DFT results

formula & system & functional & remark & breaking Ni-C bond distance at the TS [Å] & absolute value of the transition-state imaginary frequency, frozen slab [cm⁻¹] & net adsorbate charge at the transition state from Bader analysis [e] & ΔE$_{ZPE}$‡ for the forward reaction [eV] \\
\hline
reaction Ni(Me-amd)* → Ni* + Me-amd* on Al-terminated NiAl(100) & Me-amd: N,N'-dimethylacetamidinate & rev-vdW-DF2 & an earlier saddle may be higher & 2.56 & 72 & -3.10 & -0.04 \\